Calculated properties

* PtAl2 (platinum dialuminide) (Fm-3m), Os on the Al site: r2SCAN Bader charge of Os -0.33 e, magnetic moment of Os 0 μB, relaxation volume -0.9 Å³, shortest Os-Pt distance 2.57 Å, shortest Os-Al distance 2.92 Å